Calculated properties

NbS [P3m1, #156], In_{Nb} defect, 1 in 18
functional: r2SCAN
near-Fermi-level density of states (DOS, window half-width ≈ 0.4 eV): 0.618 states/eV per atom

Mg2MnAu9 [P4/mmm, #123], V_{Au}^{0} defect (site 2 of 4), 24-atom cell
functional: r2SCAN+rVV10
near-Fermi-level density of states (DOS, window half-width ≈ 0.4 eV): 0.299 states/eV per atom
degree of spin polarisation around E_F: -10.04 %
net spin magnetic moment per cell: 9.432 Bohr magnetons
largest local spin magnetic moment μ_spin: 4.512 Bohr magnetons

Mg2NbRh4In [P4/mmm], Ge substituting for In, 1 in 4
functional: HSE06
near-Fermi-level density of states (DOS, window half-width ≈ 0.4 eV): 0.252 states/eV per atom

La2PdGe2 [C2/m], neutral H interstitial, 30-atom cell
functional: rev-vdW-DF2
near-Fermi-level density of states (DOS, window half-width ≈ 0.4 eV): 0.602 states/eV per atom

Ru2Ni5Ge2Si2 [P3m1], neutral Ru-on-Si antisite (11-fold site), 33-atom cell
functional: v2-sregTM
near-Fermi-level density of states (DOS, window half-width ≈ 0.4 eV): 0.695 states/eV per atom

ScZn2 [P63/mmc, #194], Cd_{Zn} defect (6-fold site), 1 in 24
functional: HSE06
near-Fermi-level density of states (DOS, window half-width ≈ 0.4 eV): 0.581 states/eV per atom

LaY3Ag2 [P4/mmm, #123]
functional: HSE06
near-Fermi-level density of states (DOS, window half-width ≈ 0.4 eV): 0.879 states/eV per atom

Au7CuIn2Sb2 [Fmmm, #69]
functional: optPBE-vdW
near-Fermi-level density of states (DOS, window half-width ≈ 0.4 eV): 0.426 states/eV per atom

double perovskite Cs2NaYbCl6, Ca_{Na} defect, 1 in 4
functional: MGGAC
near-Fermi-level density of states (DOS, window half-width ≈ 0.4 eV): 0.459 states/eV per atom

MgLaRh4 [F-43m]
functional: SCAN+rVV10
near-Fermi-level density of states (DOS, window half-width ≈ 0.4 eV): 0.908 states/eV per atom

Ru2Si [Pnma, #62], Pd_{Ru} defect (site 2 of 2), 1 in 16
functional: HSE12s
near-Fermi-level density of states (DOS, window half-width ≈ 0.4 eV): 0.469 states/eV per atom

Hf3Zn3N [Fd-3m, #227], B_{N} defect, 1 in 4
functional: r2SCAN+SOC
near-Fermi-level density of states (DOS, window half-width ≈ 0.4 eV): 0.520 states/eV per atom